Simulation summary

* trigonal Ac<sub>2</sub>NOCl (P3m1): SG4 theoretical band-gap energy 1.67 eV
* monoclinic Ga<sub>5</sub>NPAs<sub>3</sub> (Cm): GGA-PBEsol E<sub>form</sub> -0.27 eV atom⁻¹